Computed values

r2SCAN run on a-InGaZnO4 (cooling rate 270 K/ps), O atom (bonded to 2 In, 1 Ga and 1 Zn; 3.04 Å from the defect) at an O vacancy holding one H (charge -1; as H on metal; the missing O was bonded to 2 In and 1 Ga; nearest metals Zn at 1.7 Å, In at 2.0 Å, In at 2.5 Å, Zn at 3.0 Å and Ga at 3.5 Å) (remark: such values missed their lab check; a learned potential made the glass; it may ionize in a larger cell; metals trap two of the electrons, and in HSE06 such forms are almost never as stable as charge +1) finished: quadrupole coupling C_Q of ¹⁷O = 1.63 MHz, field-gradient asymmetry η = 0.38